Calculated properties

Calculations on L12-ordered Au3Cu with r2SCAN+rVV10 yield a density of states within about 0.4 eV of the Fermi level of 0.281 states/eV per atom.
With r2SCAN+SOC, we obtain for Vac_V× (site 2 of 4) in V6WMo (space group No. 38) (32-atom supercell) a density of states within about 0.4 eV of the Fermi level of 1.242 states/eV per atom.
Calculations on As_P in ZrFe4P2 (space group No. 136) (1/8 substitution) with HSE06 (remark: doubtful: the cell isn't fully relaxed) yield a density of states within about 0.4 eV of the Fermi level of 0.320 states/eV per atom, a spin polarisation near the Fermi level of -35.45 %, a net spin moment of the cell of 44.75 μB and a largest spin moment on one atom of 3.026 μB.
With HSE03, we obtain for B_i× in Hf3MnIr2 (space group No. 123) (24-atom supercell) a density of states within about 0.4 eV of the Fermi level of 0.381 states/eV per atom.
Calculations on Cd substituting for Ga in MnIrPtGa (space group I-4m2) (1 in 8) with r2SCAN yield a density of states within about 0.4 eV of the Fermi level of 0.243 states/eV per atom, a spin polarisation near the Fermi level of -4.06 %, a net spin moment of the cell of 0.153 μB and a largest spin moment on one atom of 3.982 μB.
With r2SCAN+D3(BJ)-ATM, we obtain for HfZr2Ti5N8 (space group No. 160) a density of states within about 0.4 eV of the Fermi level of 0.392 states/eV per atom.
Calculations on CoPtGe4 (space group No. 166) with r2SCAN-L yield a density of states within about 0.4 eV of the Fermi level of 0.322 states/eV per atom.
Calculations on Cd_Cu in Ba2AuCuAs2 (space group No. 187) (1/4 substitution) with HISS yield a density of states within about 0.4 eV of the Fermi level of 0.258 states/eV per atom.